According to r2SCAN, BaPd (Pm-3m) has a crystallographic density Dx of 6.97 g/cm³, an energy relative to the most stable decomposition products of 78 meV atom⁻¹, a crystal binding energy relative to isolated atoms of 3.58 eV atom⁻¹ and an electronic density of states at the Fermi level N(EF) of 0.05 per eV per atom. At the HSE06 level, ordered Na1.5Li0.5Mo3Se4 (R-3) shows a computed E_gap of 1.90 eV. At the band alignment in G0W0 (on r²SCAN's bands) level, a Na2(NH3)2Te(001) slab (C2/m) shows a G0W0 ionization potential of the most stable surface of 4.65 eV and an electron affinity χ at the G_0W_0 level of 0.66 eV. At the r²SCAN+rVV10 level, GeSbTe (Imm2) shows a computed smallest direct gap of 0.31 eV. At the r2SCAN level, CoScTe (F-43m) (elements: metals) shows an energy cost of the most favourable interchange of two atoms of different species of 5.84 eV. According to r2SCAN, Al2Te3 (P61) has a crystallographic density Dx of 4.48 g/cm³, an energy relative to the most stable decomposition products of 48 meV atom⁻¹ and a crystal binding energy relative to isolated atoms of 3.31 eV atom⁻¹. In experiments on Al2Te3 (hexagonal, P63mc), the density is 4.5 g/cm³. In experiments on Al2Te3 (phase not stated), the cohesive energy is 3.36 eV per atom (heats of formation). At the r2SCAN level, LaAu2Cd9 (I41/amd) shows a crystallographic density Dx of 9.85 g/cm³, an energy relative to the most stable decomposition products of 7 meV atom⁻¹, a crystal binding energy relative to isolated atoms of 1.98 eV atom⁻¹ and an electronic density of states at the Fermi level N(EF) of 0.28 per eV per atom. According to optB86b-vdW, Ca4Sb2Se3Cl2 (R-3m) has a formation energy per atom of -1.85 eV atom⁻¹. At the r²SCAN+rVV10 level, GaSbO4 (P21212) shows a modulus of rigidity (G) of 101 GPa and a Young modulus of 263 GPa. According to r²SCAN+rVV10, Ba2PtH4 (Pnma) has a V/N of 17.8 Å3/atom. According to r2SCAN, RbNi2B2 (Cmcm) has a crystallographic density Dx of 4.29 g/cm³, an energy relative to the most stable decomposition products of 8 meV atom⁻¹, a crystal binding energy relative to isolated atoms of 4.68 eV atom⁻¹ and an electronic density of states at the Fermi level N(EF) of 0.26 per eV per atom. According to r2SCAN, the (100) surface of HfPdGe (F-43m) has a work function Φ of 3.78 eV.